HCOOH adsorbed on Ru(0001) precovered with 4.9 C2H5 per nm², 1.02 nm² cell by RPBE//rev-vdW-DF2 (remark: the same calculation in rev-vdW-DF2 missed its lab check on clean surfaces; the layer has a lower arrangement that the search missed; the search may have missed a lower arrangement of the layer) → Ead (negative = bound) 0.33 eV, ΔΔE_ads vs. clean surface (positive = weaker binding) 0.51 eV